DFT results

crystal; space group; theory; remark; result
Ga8 S5 Se3; Cm; rev-vdW-DF2; -; "direction-averaged hole mass mh (harmonic mean) 0.322 m_e; formation energy referenced to the P63/mmc phases of GaSe and GaS 6.207 meV atom⁻¹"
La4 O10 Pb1 Sn1; P2/m; r2SCAN meta-GGA; -; "direction-averaged hole mass mh (harmonic mean) 1.871 m_e; shear modulus (VRH average) 65.48 GPa; isotropic Young's modulus in the Voigt–Reuss–Hill (VRH) scheme 171.9 GPa; formation energy referenced to the Pbam phases of La2SnO5 and La2PbO5 2.012 meV atom⁻¹; Poisson's ratio (Voigt–Reuss–Hill average) 0.313; longitudinal sound velocity vl (polycrystalline) 5.558 km s⁻¹"
Cd2 Cs1 O1 Rb1 Se2; P-1; r2SCAN meta-GGA; -; "direction-averaged hole mass mh (harmonic mean) 0.720 m_e; formation energy referenced to the C2/m phases of Cs2Cd2OSe2 and Rb2Cd2OSe2 2.915 meV atom⁻¹"
Bi2 Ca2 O7; Imma; GGA-PBEsol; doubtful; direction-averaged hole mass mh (harmonic mean) 2.021 m_e
BeCdSe2; Pmn21; DFT-LDA; doubtful; direction-averaged hole mass mh (harmonic mean) 0.726 m_e
Br6 Cs1 Mn2 Rb1; P-6m2; GGA-PBEsol; "not the ground state; doubtful"; direction-averaged hole mass mh (harmonic mean) 1.067 m_e
S2 Sc2 Te1; Immm; r2SCAN meta-GGA; -; direction-averaged hole mass mh (harmonic mean) 0.292 m_e
Al1 In1 Se2; Cc; GGA-PBEsol; -; "direction-averaged hole mass mh (harmonic mean) 0.510 m_e; shear modulus (VRH average) 14.81 GPa; isotropic Young's modulus in the Voigt–Reuss–Hill (VRH) scheme 37.55 GPa; Poisson's ratio (Voigt–Reuss–Hill average) 0.268; longitudinal sound velocity vl (polycrystalline) 3.111 km s⁻¹"